Computed values

Within HSE06 hybrid DFT, Ag5Cl7 in P-1, no. 2 is found to have a volume per atom of 25.5 Å³/atom.

Within r²SCAN+rVV10, beta-trilithium antimonide is found to have an E_form of -0.72 eV/atom.

Within r²SCANh, SrPdSi3 in I4mm, no. 107 is found to have a density of 5.01 g/cm^3.

Within r²SCAN+D4, N2S5O5 in P1 (no spin) is found to have a volume per atom of 18.0 Å³/atom.

Within r²SCAN+U, FeTiRuO6 in Cmmm, no. 65 is found to have a maximum local magnetic moment of 3.92 μB and a saturation magnetisation μ_0M_s of 0.25 T.

In2Pa(PF6)F6 in R-3, no. 148 was studied in r2SCAN meta-GGA, where its density equals 4.56 g/cm^3 and its cohesive energy (E_coh) equals 4.61 eV/atom.

TiP-type HfAs was studied in r²SCAN+rVV10, where its density equals 10.75 g/cm^3, its decomposition energy (negative if stable) equals -187 meV/atom, its cohesive energy (E_coh) equals 6.05 eV/atom and its electronic density of states at the Fermi level N(E_F) equals 0.28 per eV per atom.

Within HSE06 hybrid DFT, monoclinic Rb2KInF6 is found to have a calculated direct band gap of 7.83 eV.